Calculations on SSeZr (P3m1) with HSE06 yield a calculated minimum vertical band gap of 2.005 eV.
Calculations on Mn3S4 (Fd-3m) (+3.6% biaxial strain in the (111) plane) with MACE-MPA-0 (machine-learned potential) yield an energy relative to the unstrained structure of 8.662 meV atom⁻¹ and an average in-plane stress (tensile positive) of 1.900 GPa.
With MACE-MPA-0 (machine-learned potential), we obtain for Sn2GeSiO8 (Cmm2) a K0 of 200 GPa.
With PBE, we obtain for Ge2NiRu (P21) (+1.5% biaxial strain in the (010) plane) an energy relative to the unstrained structure of 4.018 meV atom⁻¹ and an average in-plane stress (tensile positive) of 3.156 GPa.